Calculated properties

PBEsol+DMFT at 600 K, paramagnetic predicts that trigonal NaFe<sub>2</sub>F<sub>6</sub> [P312] (double counting: following, kelvin: 600) (remark: probably too wide) has a paramagnet's gap by DMFT of 5.2 eV.

PBEsol+DMFT at 600 K with a fixed double counting, paramagnetic gives hexagonal Ag<sub>2</sub>V<sub>3</sub>SeS<sub>6</sub> [P-62m] a paramagnet's gap by DMFT of 0.0 eV, a mass enhancement by DMFT of 1.4, an electronic heat capacity coefficient γ by DMFT, per formula unit of 18.2 mJ/(mol K²), a largest instantaneous local moment along one axis by DMFT of 1.83 μB and a paramagnet's largest lasting local moment along one axis by DMFT of 0.3 μB.

PBEsol+DMFT at 600 K with U = 4.9 eV, paramagnetic gives La2MnMoO6 [P21/c] (u: 4.9, double counting: following, kelvin: 600) a paramagnet's gap by DMFT of 0.3 eV, a paramagnet's largest lasting local moment along one axis by DMFT of 4.7 μB and a largest instantaneous local moment along one axis by DMFT of 4.77 μB.

PBEsol+DMFT at 600 K with a fixed double counting, paramagnetic predicts that hexagonal Co<sub>3</sub>Ni<sub>2</sub>Pt [P-62m] (double counting: fixed, kelvin: 600) has a paramagnet's gap by DMFT of 0.0 eV, a mass enhancement by DMFT of 2.5, an electronic heat capacity coefficient γ by DMFT, per formula unit of 135.2 mJ/(mol K²), a paramagnet's largest lasting local moment along one axis by DMFT of 1.1 μB and a largest instantaneous local moment along one axis by DMFT of 1.73 μB.

PBEsol+DMFT at 600 K, paramagnetic predicts that triclinic AgFe<sub>2</sub>O<sub>4</sub> [P-1] (double counting: following, kelvin: 600) has a paramagnet's gap by DMFT of 1.0 eV, a paramagnet's largest lasting local moment along one axis by DMFT of 4.7 μB and a largest instantaneous local moment along one axis by DMFT of 4.70 μB.

PBEsol+DMFT at 600 K with a fixed double counting, paramagnetic predicts that tetragonal Ni<sub>2</sub>H [P4/nmm] (double counting: fixed, kelvin: 600) has a paramagnet's gap by DMFT of 0.0 eV, a mass enhancement by DMFT of 2.0, an electronic heat capacity coefficient γ by DMFT, per formula unit of 16.8 mJ/(mol K²), a paramagnet's largest lasting local moment along one axis by DMFT of 0.3 μB and a largest instantaneous local moment along one axis by DMFT of 1.04 μB.

PBEsol+DMFT at 600 K with a fixed double counting, paramagnetic predicts that Fe2P-type dinickel phosphide has a paramagnet's gap by DMFT of 0.0 eV, a mass enhancement by DMFT of 1.3, an electronic heat capacity coefficient γ by DMFT, per formula unit of 5.4 mJ/(mol K²), a largest instantaneous local moment along one axis by DMFT of 1.00 μB and a paramagnet's largest lasting local moment along one axis by DMFT of 0.1 μB. In the lab, it shows a band gap of 0 eV (metallic, no gap).

PBEsol+DMFT at 600 K, paramagnetic predicts that SrLaNiO4 [I4mm] (double counting: following, kelvin: 600) has a paramagnet's gap by DMFT of 0.0 eV, a mass enhancement by DMFT of 2.4, an electronic heat capacity coefficient γ by DMFT, per formula unit of 7.8 mJ/(mol K²), a paramagnet's largest lasting local moment along one axis by DMFT of 0.6 μB and a largest instantaneous local moment along one axis by DMFT of 1.35 μB.